When ReO3-type WO$_3$ is calculated with r2SCAN (remark: doubtful), the relative energy E$_{rel}$ (reference: Pbca structure) is 32.36 meV per atom.

We ran PBE on ferroelectric orthorhombic HfO$_2$ (remark: doubtful: it includes the strain energy of another functional's geometry) and found that its relative energy E$_{rel}$ (reference: Pbca structure) is 20.70 meV per atom.